Simulation summary

trigonal Zn6S3Se2Te (P3m1, trigonal), ε_biax = +0.75% in the (0001) plane by HSE06 → computed smallest direct gap 1.284 eV, energy relative to the unstrained cell 1.012 meV/atom, mean in-plane stress, positive in tension 0.952 GPa
orthorhombic PbSn2S2Se (Cmc21, orthorhombic) by PBEsol → computed smallest direct gap 0.320 eV
rhombohedral ScAgSeTe (R-3m, rhombohedral), 1 GPa by DD-r2SCANH → computed smallest direct gap 1.987 eV
tetragonal LiLa2AuO2Se2 (P-4m2, tetragonal) by HSE06 → computed smallest direct gap 2.167 eV